Computed values

PBE+D3(BJ) run on Se2 Ti1, 2D form, two monolayers stacked with a 180° twist, selenium above titanium finished: binding energy of the two layers = 0.466 J/m²
PET-MAD-S 1.6+D3(BJ) (machine-learned potential) run on ZrS2, sheet, two layers, turned 180°, S over S finished: binding energy of the two layers = 0.234 J/m²
GGA-PBEsol run on orthorhombic In1 O2 Se2 Tl1 Y2 in Pmm2, superlattice with a 2 + 2 repeat finished: calculated band gap = 0.18 eV
HSEsol run on Bi1 Sb1 Se2 Te1, 2D form, two monolayers stacked with a 180° twist, selenium above tellurium finished: calculated band gap = 0.98 eV
GGA-PBEsol run on orthorhombic ordered Cd0.5Hg0.5S in Pmn21 finished: formation energy = -0.39 eV per atom
DFT-LDA run on Bi3N4, sheet, two layers, turned 180°, N over Bi finished: density of states within about 0.2 eV of the Fermi level = 0.562 states/eV per atom, binding energy of the two layers = 0.990 J/m²
r²SCAN run on Bi2 Se1 Te2, 2D form, two monolayers stacked with a 180° twist, tellurium above selenium (remark: doubtful) finished: ionization potential = 6.00 eV
DFT-LDA run on CdF2, sheet, two layers, parallel, F over a deeper F finished: binding energy of the two layers = 0.299 J/m²
GGA-PBEsol run on Zn2SeS in P3m1, 2 + 2 superlattice finished: density = 4.825 g/cm³, mean distance to the nearest neighbour = 2.360 Å, lattice constant a = 3.884 Å, lattice constant c = 12.73 Å, mean distance from S to its 4 nearest neighbours = 2.347 Å, mean distance from Se to its 4 nearest neighbours = 2.418 Å
MACE-MPA-0 (machine-learned potential) run on tetragonal Br1 Cl1 Li6 O2 in P4/mmm, superlattice with a 2 + 2 repeat finished: volume = 12.4 Å³ per atom
GGA-PBE run on monoclinic Al1 Ga1 P1 Sb1 in Pm, superlattice with a 1 + 1 repeat finished: shear modulus (Hill average) = 33.64 GPa, Young's modulus (Hill average) = 84.59 GPa, Poisson's ratio (Hill average) = 0.257, Vickers hardness (empirical estimate) = 5.080 GPa, longitudinal speed of sound in a polycrystal = 5.014 km/s, transverse speed of sound in a polycrystal = 2.867 km/s
vdW-DF-C09 run on trigonal S2 Te2 V1 W1 in P3m1 finished: formation energy = -0.59 eV per atom
GGA-PBE run on LaLuTa2O8 in P-1, 2 + 2 superlattice finished: density = 8.553 g/cm³, mean distance to the nearest neighbour = 1.978 Å, lattice constant a = 6.639 Å, lattice constant b = 6.641 Å, lattice constant c = 7.829 Å, mean distance from Lu to its 8 nearest neighbours = 2.355 Å
GGA-PBE run on MnFeCo2Pt2Ni2 in Pmmm, 2 + 2 superlattice finished: density of states within about 0.4 eV of the Fermi level = 0.970 states/eV per atom, spin polarisation near the Fermi level = -25.88 %, largest spin moment on one atom = 3.317 μB
GGA-PBE run on orthorhombic Ag1 Pt1 in Pmmn, superlattice with a 4 + 4 repeat finished: density = 15.22 g/cm³, mean distance to the nearest neighbour = 2.818 Å, lattice constant a = 2.834 Å, lattice constant b = 3.987 Å, lattice constant c = 11.70 Å, mean distance from Ag to its 12 nearest neighbours = 2.884 Å
r²SCAN run on Ge1 Sb2 Te4, 2D form (remark: doubtful: it includes the strain energy of another functional's geometry) finished: formation energy = -0.08 eV per atom